amorphous In-Ga-Zn oxide (In:Ga:Zn = 1:3:2), O atom (bonded to 1 In, 2 Ga and 1 Zn; to 1 In, 1 Ga and 1 Zn without the defect; 3.24 Å from the defect) at interstitial H (charge -1; as a hydroxyl; nearest metals Ga at 2.5 Å, Zn at 2.5 Å, Zn at 2.6 Å, Ga at 2.7 Å and In at 2.9 Å) by HSE06 on r2SCAN geometries (remark: such values missed their lab check; a learned potential made the glass; metals trap two of the electrons, and in HSE06 such forms are almost never as stable as charge +1; includes a lasting rearrangement of the glass; the sign means little, as η is near 1) -> ¹⁷O quadrupolar coupling constant C_Q -1.87 MHz
amorphous ternary oxide containing indium and gallium in a mole ratio of 3 to 1, O atom (bonded to 4 In; 3.13 Å from the defect) at interstitial H (charge -1; as H on metal; nearest metals In at 1.8 Å, In at 1.9 Å, In at 2.9 Å, In at 3.2 Å and In at 3.3 Å) by HSE06 on r2SCAN geometries (remark: such values missed their lab check; a learned potential made the glass; usually not the lowest form at this charge) -> ¹⁷O quadrupolar coupling constant C_Q 3.15 MHz